Formula	Symmetry	Case	Theory	Remark	Result
triclinic H$_{2}$CuFe$_{2}$As$_{2}$O$_{10}$	P$\bar{1}$	-	HSE06	not the ground state; doubtful	calculated widest band gap in the vicinity of the Fermi level 3.582 eV; calculated energy gap between occupied and unoccupied states 3.582 eV; largest atomic spin magnetic moment 4.259 Bohr magnetons
cubic CaMgYZn	F$\bar{4}$3m	-	PBEsol	without LO-TO splitting	highest phonon wavenumber at q = 0 (without LO–TO splitting) 230 1/cm
tetragonal BaY$_{2}$Ag$_{3}$ (110)	P4/mmm	7.9-Å-thick slab	EV93	-	vacuum work function 2.43 eV
trigonal Sc$_{3}$AgAu$_{2}$Al$_{3}$	P31c	-	PET-OMAD-S (machine-learned potential)	-	bulk elastic modulus 100 GPa